Calculated properties

## NiAl in Pm-3m, randomly placed F atoms on Ni sites, 11.8 per 100 lattice sites, or 24% of the Ni sites
GGA-PBEsol results
remark: the lattice partly rebuilt itself on relaxing
d_min(F–F): 2.21 angstrom
smallest separation between any fluorine atom and its nearest nickel neighbour: 2.09 angstrom
smallest separation between any fluorine atom and its nearest aluminum neighbour: 1.79 angstrom
d_min(Ni–Ni): 2.45 angstrom
smallest separation between any nickel atom and its nearest aluminum neighbour: 2.29 angstrom
d_min(Al–Al): 2.59 angstrom